crystal; symmetry; system; functional; calculated band gap [eV]
Al3Ti4; P6/mmm; ε_[11-20] = +1%, uniaxial; vdW-DF-C09; 0.0